DFT results

At the r2SCAN with spin–orbit coupling level, C₁₄H₁₅ClO₂S (space group No. 2) shows a valence spin splitting of 0.00 meV, a valence spin splitting coefficient α of 0.00 eV Å, a conduction spin splitting of 0.00 meV and a conduction spin splitting coefficient α of 0.00 eV Å. According to r2SCAN with spin–orbit coupling, Zn₂Se₃O₈ (space group No. 15) has a valence spin splitting of 0.00 meV, a valence spin splitting coefficient α of 0.00 eV Å, a conduction spin splitting of 0.00 meV and a conduction spin splitting coefficient α of 0.00 eV Å. According to r2SCAN with spin–orbit coupling, Ba₃Nb₂S₉ (space group No. 14) has a valence spin splitting of 0.00 meV, a valence spin splitting coefficient α of 0.00 eV Å, a conduction spin splitting of 0.00 meV and a conduction spin splitting coefficient α of 0.00 eV Å. According to r2SCAN with spin–orbit coupling, NaTl₃F₆ (space group No. 225) has a valence spin splitting of 0.00 meV, a valence spin splitting coefficient α of 0.00 eV Å, a conduction spin splitting of 0.00 meV and a conduction spin splitting coefficient α of 0.00 eV Å. At the r2SCAN with spin–orbit coupling level, Bi₃GaSe₆ (space group No. 36) shows a valence spin splitting of 0.00 meV, a valence spin splitting coefficient α of 0.10 eV Å and a conduction spin splitting of 610 meV. According to r2SCAN with spin–orbit coupling, ClO2F (space group Cc) has a valence spin splitting of 0.00 meV and a conduction spin splitting of 0.00 meV. According to r2SCAN with spin–orbit coupling, KLaCdBr₆ (space group No. 163) has a valence spin splitting of 0.00 meV, a valence spin splitting coefficient α of 0.00 eV Å, a conduction spin splitting of 0.00 meV and a conduction spin splitting coefficient α of 0.00 eV Å. At the r2SCAN with spin–orbit coupling level, C₆H₁₀O₅ (space group No. 5) shows a valence spin splitting of 0.00 meV and a conduction spin splitting of 0.00 meV. At the r2SCAN with spin–orbit coupling level, ordered Sr₁.₅Ca₀.₅NCl (space group No. 8) shows a valence spin splitting of 3 meV and a conduction spin splitting of 0.00 meV. At the r2SCAN with spin–orbit coupling level, CsK₂ScF₆ (space group No. 14) shows a valence spin splitting of 0.00 meV, a valence spin splitting coefficient α of 0.00 eV Å, a conduction spin splitting of 0.00 meV and a conduction spin splitting coefficient α of 0.00 eV Å. According to r2SCAN with spin–orbit coupling, BiSnBS₄ (space group No. 4) has a valence spin splitting of 5 meV and a conduction spin splitting of 34 meV. According to r2SCAN with spin–orbit coupling, C₁₇H₁₄S (space group No. 2) has a valence spin splitting of 0.00 meV, a valence spin splitting coefficient α of 0.00 eV Å, a conduction spin splitting of 0.00 meV and a conduction spin splitting coefficient α of 0.00 eV Å. At the r2SCAN with spin–orbit coupling level, divanadium pentoxide (space group No. 2) shows a valence spin splitting of 0.00 meV, a valence spin splitting coefficient α of 0.00 eV Å, a conduction spin splitting of 0.00 meV and a conduction spin splitting coefficient α of 0.00 eV Å. At the r2SCAN with spin–orbit coupling level, C3H12Ag2Br2N6S3 (space group P2/c) shows a valence spin splitting of 0.00 meV, a valence spin splitting coefficient α of 0.00 eV Å, a conduction spin splitting of 0.00 meV and a conduction spin splitting coefficient α of 0.00 eV Å. At the r2SCAN with spin–orbit coupling level, C₁₀H₁₂BN₃O₂ (space group No. 7) shows a valence spin splitting of 0.00 meV and a conduction spin splitting of 0.00 meV. According to r2SCAN with spin–orbit coupling, alpha-caesium tetraiodocadmate (space group No. 11) has a valence spin splitting of 0.00 meV, a valence spin splitting coefficient α of 0.00 eV Å, a conduction spin splitting of 0.00 meV and a conduction spin splitting coefficient α of 0.00 eV Å.